Task: estimate the DFT (PBEsol) result for In₂HfGeO₇ (Cm).
Answer: ⟨dNN⟩ (Ge site, 4-fold coordination) 1.767 angstrom

Task: estimate the DFT (PBEsol) result for Mg₂H₂GeO₅ (Imm2) (remark: doubtful).
Answer: ⟨dNN⟩ (Ge site, 4-fold coordination) 1.757 angstrom

Q: What does DFT (PBEsol) give for Y₂Ge₂O₇ (C2/m)?
A: The ⟨dNN⟩ (Ge site, 4-fold coordination) is 1.757 angstrom.

Task: estimate the DFT (PBE) result for GeSi7 (Pm).
Answer: ⟨dNN⟩ (Ge site, 4-fold coordination) 2.410 angstrom

Task: estimate the DFT (PBE) result for Ge₃Zn₅O₈ (Pm).
Answer: ⟨dNN⟩ (Ge site, 4-fold coordination) 2.268 angstrom

Task: estimate the r2SCAN meta-GGA result for GeSiO₄ (Cc).
Answer: ⟨dNN⟩ (Ge site, 4-fold coordination) 1.734 angstrom

Q: What does rev-vdW-DF2 give for GeSn₃O₄ (Cm)?
A: The ⟨dNN⟩ (Ge site, 4-fold coordination) is 2.205 angstrom.

Q: What does DFT (PBE) give for GeSi₂ (C2/m)?
A: The ⟨dNN⟩ (Ge site, 4-fold coordination) is 2.437 angstrom.

Task: estimate the r2SCAN meta-GGA result for GeSi₇C₈ (Cm).
Answer: ⟨dNN⟩ (Ge site, 4-fold coordination) 1.952 angstrom

Q: What does DFT (PBE) give for GeZn2O3 (C2)?
A: The ⟨dNN⟩ (Ge site, 4-fold coordination) is 2.068 angstrom.

Task: estimate the DFT (PBE) result for GeSi9 (Cm).
Answer: ⟨dNN⟩ (Ge site, 4-fold coordination) 2.419 angstrom